| crystal | case | method | remark | result |
|---|---|---|---|---|
| AlCl₃ adsorption complex on hydroxylated wz-ZnO(101̄0) (3.0 terminal OH/nm², 3.0 bridging OH/nm², 3.0 H₂O/nm²) | undissociated, 0.75 molecules/nm² | RPBE-D3//r2SCAN+rVV10 | not checked against measurements; a bond of the surface opens | adsorption energy (against half a free Al2Cl6 molecule) -1.56 eV |
| one H2 molecule on free-standing graphene with a single C vacancy | - | r2SCAN+rVV10 | r2SCAN+rVV10 missed its lab check on the few such cases measured; the molecule can also react with the sheet | adsorption energy (in its physisorption well, negative if bound) -0.050 eV |
| one He atom on free-standing graphene with a divacancy whose 4 rim atoms are replaced by O | - | HSE06-D3(BJ) on r2SCAN+rVV10 geometries | r2SCAN+rVV10 missed its lab check on the few such cases measured | adsorption energy (in its physisorption well, negative if bound) -0.023 eV |
| atomic P on the stepped Mo(321) surface | 1.8 × 10¹⁴ P atoms/cm², lowest-energy position | RPBE on rescaled rev-vdW-DF2 geometries | the same calculation in rev-vdW-DF2 missed its lab check on pure metals | adsorption energy (P taken from gaseous PH3 minus 3/2 H2, negative if exothermic) -2.27 eV |
| BH₃ on O-precovered Ru(0001) (quarter monolayer, hcp hollows, 2×2 periodicity) | undissociated, 0.99 molecules/nm² | vdW-DF2 | not checked against measurements; at best metastable, as a reacted form is lower in r2SCAN+rVV10 | adsorption energy (against half a free B2H6 molecule) -0.36 eV |
| AlMe2Cl adsorbed on Si(111), with one OH on each top Si atom | undissociated, 0.87 molecules/nm² | RPBE-D3//r2SCAN+rVV10 | not checked against measurements; an idealized termination | adsorption energy (against half a free [AlMe2Cl]2 molecule) -0.67 eV |
| one Ar atom on unsupported pristine single-layer graphene | - | HSE06-D3(BJ) on r2SCAN+rVV10 geometries | r2SCAN+rVV10 missed its lab check on the few such cases measured | adsorption energy (in its physisorption well, negative if bound) -0.100 eV |
| N(ads) on the (Ni,Si)-terminated (111) face of NiSi | axes b < a < c, 1.3 N atoms/nm², most stable site | r2SCAN+rVV10 on rescaled rev-vdW-DF2 geometries | the same calculation in rev-vdW-DF2 missed its lab check on pure metals | adsorption energy (N taken from gaseous NH3 minus 3/2 H2, negative if exothermic) 0.15 eV |
| AlMe3 adsorbed on bare monoclinic HfO2(001) | coverage 0.95 per nm², intact | ωB97M-V//r2SCAN+rVV10 | not checked against measurements; the surface is metastable, as it has a lower form; at best metastable, as a reacted form is lower in r2SCAN+rVV10 | adsorption energy (against half a free Al2Me6 molecule) -1.95 eV |
| adatom of fluorine on the (111)-oriented platinum surface | 2.1 × 10¹⁴ F atoms/cm², lowest-energy position | BEEF-vdW on rescaled rev-vdW-DF2 geometries | the same calculation in rev-vdW-DF2 missed its lab check on pure metals | adsorption energy (F taken from gaseous HF minus ½ H2, negative if exothermic) 0.70 eV |
| AlMe2Cl on clean In₀.₅Ga₀.₅As(110) | undissociated, 0.69 molecules/nm² | RPBE-D3//r2SCAN+rVV10 | the same calculation in r2SCAN+rVV10 missed its lab check; the alloy is an ordered stand-in | adsorption energy (against half a free [AlMe2Cl]2 molecule) -0.80 eV |
| AlCl3 adsorbed on fluorinated hexagonal La2O3(0001), with 15.0 F per nm² | undissociated, 0.83 molecules/nm² | RPBE-D3//r2SCAN+rVV10 | not checked against measurements; one of several forms of this termination; the surface is metastable, as it has a lower form; a bond of the surface opens | adsorption energy (against half a free Al2Cl6 molecule) -1.30 eV |
| atomic H on the Al/Sc-terminated Al3Sc(111) surface | 1.1 H atoms/nm², most stable site | RPBE on rescaled rev-vdW-DF2 geometries | the same calculation in rev-vdW-DF2 missed its lab check on pure metals | adsorption energy (H taken from gaseous ½ H2, negative if exothermic) -0.30 eV |
| AlCl₃ adsorbed on the clean InP(110) surface | undissociated, 0.68 molecules/nm² | HSE06-D3//r2SCAN+rVV10 | the same calculation in r2SCAN+rVV10 missed its lab check | adsorption energy (against half a free Al2Cl6 molecule) -1.91 eV |
| clean GaP(001)-2×4 with mixed dimers | reaction GaCH3(g) → GaCH3* (adsorption of a growth species), 2.36 nm² cell | rev-vdW-DF2//r2SCAN+rVV10 | not checked against measurements; a bond of the slab itself opens | adsorption energy (negative if bound) -1.60 eV |
| AlCl3 adsorbed on fluorinated anatase TiO2(001), with 4.7 terminal F per nm² | undissociated, 0.78 molecules/nm² | rev-vdW-DF2//r2SCAN+rVV10 | not checked against measurements; the real surface's reconstruction is left out | adsorption energy (against half a free Al2Cl6 molecule) -0.79 eV |
| C(ads) on the Si-terminated (111) face of NiSi₂ | 2.0 × 10¹⁴ C atoms/cm², lowest-energy position | RPBE on rescaled rev-vdW-DF2 geometries | the same calculation in rev-vdW-DF2 missed its lab check on pure metals | adsorption energy (C taken from gaseous CH4 minus 2 H2, negative if exothermic) 3.64 eV |
| atomic H on the Al/Ni-terminated NiAl(110) surface | 1.4 H atoms/nm², most stable site | rev-vdW-DF2 | this method missed its lab check on pure metals | adsorption energy (H taken from gaseous ½ H2, negative if exothermic) -0.34 eV |
| AlMe3 adsorbed on Cu(100), with half a layer of Cl in fourfold hollows (c(2×2)) | undissociated, 0.99 molecules/nm² | r2SCAN+rVV10 | not checked against measurements | adsorption energy (against half a free Al2Me6 molecule) 0.05 eV |
| AlCl3 adsorbed on fluorinated bixbyite Y2O3(111), with 9.3 F per nm² | coverage 0.52 per nm², intact | HSE06-D3//r2SCAN+rVV10 | not checked against measurements; one of several forms of this termination | adsorption energy (against half a free Al2Cl6 molecule) -2.73 eV |
| one CO2 molecule on free-standing monolayer h-BN with a triangular nine-atom hole (six B and three N) whose 9 rim atoms each carry one H | - | r2SCAN+rVV10 | r2SCAN+rVV10 missed its lab check on the few such cases measured | adsorption energy (in its physisorption well, negative if bound) -0.300 eV; barrier to pass through the sheet from its physisorption well 0.203 eV |
| AlMe2Cl adsorbed on bare tetragonal SrTiO3(001), SrO-ended | undissociated, 0.83 molecules/nm² | r2SCAN+rVV10 | not checked against measurements; the real surface's reconstruction is left out | adsorption energy (against half a free [AlMe2Cl]2 molecule) -2.95 eV |
| AlCl₃ on the unpassivated, W-terminated (0001) surface of WC | undissociated, 1.14 molecules/nm² | rev-vdW-DF2 | the same calculation in r2SCAN+rVV10 missed its lab check; at best metastable, as a reacted form is lower in r2SCAN+rVV10 | adsorption energy (against half a free Al2Cl6 molecule) -1.85 eV |
| AlMe3 adsorbed on α-cristobalite SiO2(101) with 4.9 Cl per nm² | undissociated, 0.61 molecules/nm² | ωB97M-V//r2SCAN+rVV10 | not checked against measurements; at best metastable, as a reacted form is lower in r2SCAN+rVV10 | adsorption energy (against half a free Al2Me6 molecule) 0.02 eV |
| AlMe2Cl adsorbed on bare GaAs(110) | coverage 0.74 per nm², intact | r2SCAN+rVV10 | this method missed its lab check | adsorption energy (against half a free [AlMe2Cl]2 molecule) -0.88 eV |
| F(ads) on the (Al,Ir)-terminated (110) face of IrAl | 2.0 × 10¹⁴ F atoms/cm², lowest-energy position | rev-vdW-DF2 | this method missed its lab check on pure metals; has an imaginary mode, so a lower structure may lie near | adsorption energy (F taken from gaseous HF minus ½ H2, negative if exothermic) -0.76 eV |
| AlMe2Cl adsorbed on fluorinated α-Al2O3(0001), with 5.1 terminal F and 5.1 bridging F per nm² | undissociated, 0.73 molecules/nm² | rev-vdW-DF2//r2SCAN+rVV10 | not checked against measurements | adsorption energy (against half a free [AlMe2Cl]2 molecule) -0.91 eV |
| AlCl3 adsorbed on zinc-blende ZnS(110), with one H2S for each top Zn, a third of them split into SH and H | coverage 0.82 per nm², intact | rev-vdW-DF2//r2SCAN+rVV10 | not checked against measurements | adsorption energy (against half a free Al2Cl6 molecule) -0.84 eV |
| 2×2-reconstructed AlN(0001) surface with N adatoms and H coverage | reaction AlCH3(g) → AlCH3* (adsorption of a growth species), slab model with a 1.00 nm² lateral cell | RPBE//r2SCAN+rVV10 | not checked against measurements; a bond of the slab itself opens | adsorption energy (negative if bound) -1.85 eV |
| AlCl3 adsorbed on bare GaN(10-10) | coverage 1.01 per nm², intact | RPBE-D3//r2SCAN+rVV10 | not checked against measurements; at best metastable, as a reacted form is lower in r2SCAN+rVV10 | adsorption energy (against half a free Al2Cl6 molecule) -2.50 eV |
| atomic C on the Si-terminated TaSi2(10-12) surface | 1.0 C atoms/nm², most stable site | r2SCAN+rVV10 on rescaled rev-vdW-DF2 geometries | the same calculation in rev-vdW-DF2 missed its lab check on pure metals | adsorption energy (C taken from gaseous CH4 minus 2 H2, negative if exothermic) 2.09 eV |
| AlCl₃ adsorbed on a freestanding MoS₂ monolayer with one S vacancy per 16 top-layer S sites | undissociated, 0.72 molecules/nm² | rev-vdW-DF2//r2SCAN+rVV10 | not checked against measurements | adsorption energy (against half a free Al2Cl6 molecule) -0.16 eV |